DFT results

CuMg₂₃W₇ReO₄₈ in P1 by r2SCANh → magnetic moment 0.00 μ_B/atom
ScIn₂GaO₆ in Pna2₁ by r2SCAN → magnetic moment 0.00 μ_B/atom